| compound | symmetry | theory | bulk modulus B0 [GPa] | lab value |
|---|---|---|---|---|
| GeSi | I-4m2 | r2SCAN | 84 | - |
| Be3TeSe2 | Imm2 | r²SCAN+rVV10 | 73 | - |
| NaMo3N4 | P-3m1, trigonal | r2SCAN | 238 | - |
| Sr6Ni2MnMo3O18 | P-1 | r2SCAN | 146 | - |
| Pt3Zn7 | Imm2 | r2SCAN | 107 | - |
| RbZr4Cl5 | P2_1/m, monoclinic | r²SCAN+rVV10 | 25 | - |
| Fe2(SeO3)2(SeO4) | P-1 | r²SCAN+U | 54 | - |
| LuMn26Co27 | Pm-3m | r2SCAN | 196 | - |
| Pt5Te6 | R-3m, rhombohedral | r²SCAN+D4 | 61 | - |
| P2O5 | P321, trigonal | r2SCAN | 139 | P2O5 (amorphous): bulk modulus = 24.8 GPa (293 K) |
| AuHf3N2 | P6_3/mmc, hexagonal | r2SCAN | 215 | - |
| Ru4SnGe2Si | P1, triclinic | r2SCAN | 185 | - |
| MgNiSi | Pnma | r2SCAN | 118 | - |
| InAl2Sb3 | Cmc2_1, orthorhombic | r2SCAN | 52 | - |
| RbTi3N4 | R-3m, rhombohedral | PBEsol | 181 | - |
| Mn3Al2Si3O12 garnet | - | r²SCAN+U | 179 | bulk modulus = 174.2 GPa (spessartine) |
| LuOI | P4/nmm, tetragonal | r2SCAN | 29 | - |
| NaSiBO4 | I-4, tetragonal | r2SCAN | 103 | - |
| Mg7Zn4RuF24 | Pmmm, orthorhombic | r2SCAN | 111 | - |
| ordered BeTe0.25Se0.75 | Pmm2, orthorhombic | r²SCAN+rVV10 | 75 | - |
| Pt2SbTe3 | C2/m, monoclinic | r2SCAN | 50 | - |
| Mo4CdSnB4 | I-42m, tetragonal | r2SCAN | 185 | - |
| MnAl | Pmma, orthorhombic | r2SCAN | 89 | - |
| γ-Ca2GeO4 | - | r2SCAN | 93 | - |